DFT results

We ran rev-vdW-DF2 on cyclic CH(CH2CH3)CH2CH2CH2CH2CH2 adsorbed on the Mo(321) surface (remark: this method missed its lab check) and found that its adsorption energy E_ads (negative = bound) is -0.95 eV and its formation energy ΔEf with respect to gaseous CH4 and H2 is 4.05 eV.

We ran r²SCAN+rVV10 on the etch step PF3(g) → F (on 1 Si) + PF2 (on 1 Si) (PF3 breaking its P-F bond) on bare Si(100), with buckled dimers (p(2×2)) (1.18 nm² cell) (remark: its k-points omit Γ, so the gap may be too wide) and found that its vacuum-aligned HOMO level of the starting slab is -5.35 eV and its vacuum-referenced lowest unoccupied eigenvalue of the slab prior to the step is -4.91 eV.

We ran r²SCAN+rVV10 on polar orthorhombic (Pca21) ZrO2 with Ti on 6.25% of the cation sites ((111) film at +3% biaxial strain, one quasi-random Zr30Ti2O64 cell, uniform polarization reversal with oxygen crossing the cation planes, through Pbcm) (remark: not checked against measurements; the polar phase is strongly distorted) and found that its polarisation switching barrier is 168.4 meV per formula unit, its ΔE(reversed − initial), same dopant site occupancy is 9.0 meV per formula unit, its half of the polarisation reversal 2P_s along the c-axis is 80.2 μC cm⁻² and its spontaneous polarization in the film thickness direction is 45.2 μC cm⁻².

When a single Cu adatom on Ru(0001) with Zr in a quarter of its top layer is calculated with transition-state theory on r²SCAN+rVV10 (remark: not checked against measurements; the added element's arrangement is assumed), the k_hop per path along the easiest direction (T = 25 °C) is 7.7 s⁻¹, the k_hop per path along the easiest direction (T = 100 °C) is 1700 s⁻¹, the k_hop per path along the easiest direction (T = 250 °C) is 850000 s⁻¹ and the k_hop per path along the easiest direction (T = 400 °C) is 2.6e+07 s⁻¹.

When the polar dissociation of an isolated ReO2(NH2) molecule to ReO2⁻ and NH2⁺ by electron impact is calculated with ωB97M-V//ωB97X-D3(BJ) (remark: not checked against measurements), the thermochemical threshold at 0 K is 13.22 eV.

When an O atom (bonded to 1 Ga and 2 Zn; 2.50 Å from the defect) at an O vacancy holding two H (charge 0; as two H on metals; the missing O was bonded to 3 In and 1 Zn; nearest metals In at 1.8 Å, Zn at 2.0 Å, In at 2.2 Å, In at 2.6 Å and Ga at 3.5 Å) in InGaZnO4 in the amorphous phase is calculated with LAK on r²SCAN geometries (remark: such values missed their lab check; a learned potential made the glass; includes a lasting rearrangement of the glass), the ¹⁷O C_Q is 4.07 MHz.

When the gas-phase dissociation HfH → Hf + H is calculated with PBE0-D3(BJ)//ωB97X-D3(BJ) (remark: not checked against measurements; an atom's spin-orbit lowering may be too small), the D_0 is 2.65 eV.

We ran r²SCAN+rVV10 on adsorbed O atom on the bare (110) surface of NiAl (θ = 1.08 nm⁻²) and found that its deformation energy of the surface is 0.19 eV, its ΔE_int of the deformed adsorbate and slab is -6.30 eV, its nonlocal vdW term of the adsorption energy is -0.08 eV, its adsorption ΔZPE is 0.08 eV and its maximum harmonic frequency of the adsorbate is 637 cm^-1.

When the reaction Al(hfac)3* + 3 H* (on O) → Al vacancy holding 3 H + Al(hfac)3(g) at a top Al atom (originally bonded to 3 O) on bare (0001) surface of α-Al2O3 (surface area of 1.37 nm² per cell) is calculated with rev-vdW-DF2//r²SCAN+rVV10 (remark: not checked against measurements; a state may be metastable; crowded by its periodic images), the E_des of the etch product is 4.15 eV.

We ran ωB97M-V/SMD//B3LYP-D4 on the cleavage of the Si–O bond by HCl in water for the Si(OSiH3)(OH)2-OSiH3 cluster model of SiO2 (3 more waters included explicitly, 1 mol dm⁻³ etchant with its components already associated, proceeds associatively) (remark: this method missed its lab check) and found that its free energy of activation ΔG_act (25 °C, max. rise from reactants or any prior minimum) is 85.6 kJ/mol and its log10 of the Eyring rate constant per bond (s⁻¹) at 25 °C and 1 M preassociated etchant is -2.2.

We ran ωB97X-D3(BJ) on gaseous Hf(GeH3)Cl3 (name: trichloro(germyl)hafnium) and found that its charge on the Hf atom from Hirshfeld population analysis (HPA) is 0.60 e, its Hirshfeld charge on the germyl ligand is -0.12 e and its Hirshfeld partial charge on each chlorine atom is -0.16 e.

We ran r²SCAN+rVV10//PBE0-D3(BJ) on the gas-phase reaction Ir(EtCp)(cod) → Ir(cod) + EtCp (cod: 1,5-cyclooctadiene) (remark: not checked against measurements) and found that its reaction enthalpy at 298 K is 451.3 kJ/mol.

When SH⁺ formation by elimination of neutral SnH3 from gas-phase SnH3(SH)⁺ is calculated with ωB97M-V//ωB97X-D3(BJ) (remark: not checked against measurements), the ΔE_diss(0 K) is 4.23 eV.

We ran r2SCAN meta-GGA on a Rh interstitial in 4H-silicon carbide (N↑ − N↓ equivalent to 1 μB at q = +2 and 2 μB at q = +1) (remark: the spin is unsure; this method missed its lab check) and found that its charge-state transition level (+/2+) referenced to the VBM is 0.77 eV and its charge-state transition level (+/2+) under the CBM is 1.84 eV.

When SiCl3CH3* → CH3* + SiCl3* on Si-terminated NbSi2(10-12) is calculated with r²SCAN+rVV10//rev-vdW-DF2 (remark: not checked against measurements), the reaction energy for separately adsorbed reactants and products is -0.55 eV.

We ran one-shot HSE06 on r²SCAN+rVV10 orbitals and geometries on a free-standing (001) film of 2 cation layers cut from non-polar orthorhombic (Pbcn) Hf0.5Zr0.5O2 (indexed on a 5.0 × 5.7 × 5.2 Å cell, Hf and Zr in alternate planes, bare) (remark: not checked against measurements) and found that its parent-crystal ΔE vs. bulk monoclinic (P21/c) is 82.6 meV per cation.

We ran LAK on r²SCAN geometries on an In atom (neighbours O at 2.13, 2.15, 2.16, 2.18, 2.37 and 2.39 Å; nearest metal Zn at 3.19 Å; 4.53 Å from the defect) at interstitial H (charge 0; as H on metal; nearest metals Zn at 1.8 Å, In at 2.0 Å, Zn at 3.1 Å, In at 3.1 Å and Zn at 3.1 Å) in amorphous In-Ga-Zn oxide (In:Ga:Zn = 4:2:3) (remark: a learned potential made the glass; the structure isn't a minimum in HSE06; this form is never the stable one in HSE06) and found that its s-projected atomic spin population (PAW sphere) is -0.003 electrons, its p component of the local spin magnetization in the PAW sphere is -0.001 electrons and its local d spin magnetization in the PAW sphere is 0.002 electrons.

When (001)-oriented polar orthorhombic Hf0.5Zr0.5O2 (space group Pca2_1) between short-circuited titanium-terminated TiN(111) electrodes (8 cation planes thick, ordered alloy, rock-salt TiN strained to fit the film, abrupt single-domain model, polarization counted from cubic fluorite, polarized from bottom to top, with one O vacancy in the outermost layer at the bottom interface, one per 79 Å², neutral cell, planes counted from the interface that the polarization points away from) is calculated with r²SCAN+rVV10 (remark: not checked against measurements; the film became distorted at an interface), the cation–anion polar displacement along the film normal in cation plane 2 is 0.25 Å, the cation–anion polar displacement along the film normal in cation plane 3 is 0.26 Å, the cation–anion polar displacement along the film normal in cation plane 4 is 0.26 Å, the cation–anion polar displacement along the film normal in cation plane 5 is 0.26 Å, the cation–anion polar displacement along the film normal in cation plane 6 is 0.26 Å and the cation–anion polar displacement along the film normal in cation plane 7 is 0.18 Å.

When MoO2Cl2 adsorbed on a full inhibitor layer of 3-hexyne (bound by hexyne → C6H9* + ½ H2; 2.8 per nm²) on clean (100) surface of TiN (A = 1.78 nm² per cell) is calculated with rev-vdW-DF2//r²SCAN+rVV10 (remark: not checked against measurements; its electronic state is in doubt), the non-dissociative adsorption energy (negative if bound) is -2.80 eV.

We ran PBEsol on r²SCAN+rVV10 geometries on a free-standing (100) film of 2 cation layers cut from monoclinic (P21/c) ZrO2 (bare) (remark: not checked against measurements) and found that its surface energy per unit area (mean of both faces) is 1.5 J m-2, its relative energy with the bulk monoclinic (P21/c) phase set to zero is 1271.3 meV per cation and its magnitude of the vacuum-level step across the film is 0.00 eV.

When a Zn atom (bonded to 4 O; 2.45 Å from the defect) at interstitial H (charge +1; as a hydroxyl; nearest metals Zn at 2.3 Å, Zn at 2.4 Å, In at 2.4 Å, Zn at 2.4 Å and In at 2.8 Å) in amorphous In-Zn-O with In:Zn = 1:2 is calculated with LAK on r²SCAN geometries (remark: such values missed their lab check; a learned potential made the glass), the QCC C_Q for Zn-67 is -27.2 MHz.

When the gas-phase reaction B(iBu)Cl2 → BHCl2 + Me2C=CH2 is calculated with ωB97M-V//PBE0-D3(BJ) in PySCF (remark: this method missed its lab check), the one-step activation enthalpy at 298 K is 135.0 kJ/mol.

We ran DD-r²SCAN on B on Ge's site next to interstitial O in zinc-blende SiGe (space group F-43m) (an ordered alloy, in its lowest form at each charge) (remark: not checked against measurements) and found that its lowest principal value of the elastic dipole tensor for q = -1, EF = E_VBM (positive = expansive) is -8.0 eV, its intermediate principal value of the force dipole tensor (elastic dipole, positive for dilation of the crystal) in the -1 charge state, EF at the valence band top is -8.0 eV and its P_max(q = -1, EF = E_VBM), largest eigenvalue of the elastic dipole tensor (positive = expansion) is 8.5 eV.

We ran r²SCAN+rVV10 on the reaction Si-H + NH3 → Si-NH2 + H2 of one molecule with one Si-H bond in hydrogenated amorphous silicon carbide (SiC:H) with 42% H (modelled as Si40C44H60) (at one 1.5 Å bond picked for a low product, with the attacked Si bonded to 1 H and 3 C, and the leaving H to 1 Si, at the transition state) (remark: the glass is a bond-switching model; other bonds change too) and found that its Bader charge on the attacked Si atom is 2.84 e, its Bader charge on the leaving H atom is -0.50 e, its Bader effective charge of the N atom originating from the molecule is -1.50 e and its Bader charge on the transferred H atom is 0.35 e.

We ran r²SCAN+rVV10 on the antipolar Pbca polymorph of HfO2 co-substituted with yttrium (6.25% of metal sites) and silicon (3.12% of metal sites) and compensated by oxygen vacancies (1.56% of oxygen sites) (zero external stress, random alloy modelled by one Hf29Y2SiO63 SQS) and found that its effective coordination number (ECN) of Y is 6.8, its average first-shell bond length of Y is 2.267 Å, its effective coordination number (ECN) of Hf is 6.7, its average first-shell bond length of Hf is 2.128 Å, its effective coordination number (ECN) of Si is 4.0 and its average first-shell bond length of Si is 1.689 Å.

We ran HSE06-D3(BJ) on r²SCAN+rVV10 geometries on an individual Cl atom on a suspended single-layer h-BN membrane with an isolated boron monovacancy (remark: barely checked against measurements) and found that its atomic binding energy at the strongest binding site (free-atom reference, exothermic positive) is 2.52 eV, its energy relative to ½ Cl2 (at its deepest site) is -1.20 eV and its energy relative to an adatom on the pristine sheet (at its deepest site) is -2.02 eV.

We ran r²SCAN+rVV10 on the reaction [C4H10O3Si]H* + RuO4 → [C4H10O3Si]ORuO2(OH)* at a full inhibitor layer of butyltrihydroxysilane (bound by Si(nBu)(OH)3 + NH2* → SiC4H11O3* + NH3; 3.4 per nm²) on a-Si3N4 surface bearing 4.3 NH2 groups and 4.3 NH groups per nm² (A = 1.16 nm² per cell) (remark: one patch of a glass that a learned potential made; the slab has a lower form) and found that its qB(reacting C, TS) from Bader charge analysis is -0.84 e and its qB(reacting H, TS) from Bader charge analysis is 0.40 e.

When gaseous As(SiH3)3 is calculated with PBE0-D3(BJ), the dipole moment μ is 0.21 D, the highest occupied molecular orbital (HOMO) energy is -7.46 eV, the calculated HOMO-LUMO separation is 6.90 eV, the zero-point correction is 198.8 kJ/mol, the molar entropy under standard conditions of pressure, 298 K is 400 J/(mol K) and the harmonic frequency of the mode with the highest IR intensity is 866 cm^-1.

We ran r²SCAN+rVV10 on GaN in the flat-layer P6_3/mmc-type hexagonal structure (planarity imposed), 33.3% of cation sites occupied by Sc (in-plane lattice fixed to that of wurtzite (0001) at 0% biaxial strain, one Ga32Sc16N48 special quasirandom structure) (remark: the same calculation in HSE06 missed its lab check) and found that its calculated Eg (counting any defect levels) is 2.5 eV.

We ran PBEsol on HSE06 geometries on O on N's site next to a vacancy of N in Si2N2O (space group Cmc21) (charge +1, spin 1/2, about C1 symmetry, nucleus: N with 3 Si at 1.71 to 1.74 Å, 4.7 Å from the atom with the most spin) (remark: this charge is never the stable one) and found that its isotropic part of the nitrogen-14 hyperfine tensor is 12.1 MHz, its ¹⁴N dipolar HFCC A_dip (A∥ = A_iso + 2A_dip) is 3.15 MHz, its e²Qq/h (¹⁴N) is -1.77 MHz and its Voronoi spin population of the atom is 0.061 electrons.

We ran harmonic transition-state theory on rev-vdW-DF2 on the CH3C_ad → CH3_ad + Cad step on the Si-terminated PtSi(011) slab (bulk cell with b < a < c) (remark: this method missed its lab check on barriers; the surface itself rearranges) and found that its log10 of the forward rate coefficient in s⁻¹ at 200 °C is -14.4, its log10 of the forward rate coefficient in s⁻¹ at 300 °C is -9.5 and its log10 of the forward rate coefficient in s⁻¹ at 400 °C is -6.0.

We ran r2SCAN meta-GGA on a Ga atom (with a share of the trapped electrons; neighbours O at 1.88, 1.91 and 2.01 Å; nearest metal Ga at 2.64 Å; 1.57 Å from the defect) at an O vacancy (charge 0; the missing O was bonded to 3 Ga; nearest metals Ga at 1.6 Å, Ga at 1.6 Å, Ga at 2.3 Å, Ga at 3.3 Å and Ga at 3.7 Å) in amorphous Ga-Zn-O with Ga:Zn = 5:1 (remark: not checked against measurements; a learned potential made the glass; with the core hole its sign may differ) and found that its Ga 1s XPS binding energy shift (initial-state approximation) referenced to the mean of all Ga sites in the defect-free film is 0.09 eV and its ΔEB(Ga 1s, initial state) with respect to the same site in the defect-free cell is 0.13 eV.